| formula | space group | theory | volume [Å^3/atom] |
|---|---|---|---|
| rhombohedral ordered Cd0.5Zn0.5S | No. 160 | MACE-MPA-0 (machine-learned potential) | 23.1 |